First-principles data

## Ba5Ga5As (barium gallium arsenide) in P-6m2
r²SCAN results
DOS at EF: 0.24 per eV per atom